Compound	Space group	System	Method	Remark	Result
monoclinic Pb$_{6}$SeS$_{5}$	C2/m	-	DFT (PBE)	-	lattice constant a 7.401 Å; lattice constant b 12.82 Å; lattice constant c 7.402 Å; β of the conventional cell 109.5 °
HfTiVN3	Imm2	-	PET-OMat-S (machine-learned potential)	-	bulk modulus 251 GPa
trigonal Co$_{3}$AlFe$_{2}$	P-3m1	-	DFT (PBEsol)	-	net magnetic moment 1.63 μB/atom
cubic Li$_{2}$MgTl	Fm-3m	(110) surface, film thickness 9.4 Å	PW91	-	work function 3.45 eV
Cd2Cl3Br	P3m1	Se substituting for Br, 1 in 4	PBE+D3(BJ)	-	substitution energy 2.37 eV
monoclinic TiPt$_{3}$SSe$_{7}$	Pm	P on the Se site (site 2 of 7), 1 out of 14	r2SCAN+D3(BJ)	-	lattice constant a 6.232 Å; lattice constant b 3.654 Å; lattice constant c 10.86 Å; mean distance from the doped site to its 3 nearest neighbours 2.361 Å; change in volume per atom -4.148 %
orthorhombic W$_{2}$MoSi$_{6}$	Fmmm	(100) surface, film thickness 9.1 Å	DFT (PBE)	-	density of states within about 0.2 eV of the Fermi level 0.518 states/eV per atom
NbTaO4	Cm	-	DFT-LDA	-	density of states within about 0.2 eV of the Fermi level 0.557 states/eV per atom
rock-salt YBi	Fm-3m	(001) surface, 12.7 Å film	r2SCAN+rVV10	doubtful	work function 3.99 eV
trigonal TiW$_{2}$	P-3m1	(11-20) surface, film thickness 8.9 Å	DFT (PBEsol)	-	surface energy 2.92 J/m2
orthorhombic LaY$_{2}$AlO$_{6}$	Cmc2$_{1}$	-	HSE06@PBE	-	theoretical band gap 6.21 eV
hexagonal Au$_{2}$InGa$_{2}$	P6$_{3}$/mmc	-	DFT (PBE)	-	density of states within about 0.2 eV of the Fermi level 0.367 states/eV per atom